formula; system; method; remark; result
bare TiN(100) surface; reaction butanal → C4H7O* + H* (by C-H scission, with the H going to the surface's N), 1.16 nm² cell; r2SCAN+rVV10; -; "Bader charge of the reacting Ti atom at the transition state 1.84 e; Bader charge of the reacting N atom at the transition state -1.73 e; Bader charge of the reacting C atom at the transition state -0.23 e; Bader charge of the reacting H atom at the transition state 0.30 e"
gaseous TeH; name: tellurium monohydride; binary-encounter-Bethe (BEB) theory on Hartree-Fock orbitals with an ωB97M-V threshold; not checked against measurements; "electron collisional ionisation rate coefficient in a Maxwellian plasma with kT_e = 2 eV 4.4e-16 m³/s; electron collisional ionisation rate coefficient in a Maxwellian plasma with kT_e = 3 eV 2.8e-15 m³/s; electron collisional ionisation rate coefficient in a Maxwellian plasma with kT_e = 5 eV 1.4e-14 m³/s; electron collisional ionisation rate coefficient in a Maxwellian plasma with kT_e = 10 eV 5.7e-14 m³/s"
one Ru atom on free-standing pristine monolayer 1H-MoS2, at 2% biaxial tension; -; RPBE on r2SCAN+rVV10 geometries; "not checked against measurements; assumes that the spin changes freely"; cross-layer diffusion barrier starting at the landing site 2.48 eV
fluorinated anatase TiO2(101), with 5.2 terminal F and 5.2 bridging F per nm²; -; HSE06//r2SCAN+rVV10; a thin slab's edges, which may be those of its other face; "valence band edge position vs. vacuum -10.46 eV; CBM vs. vacuum -6.49 eV"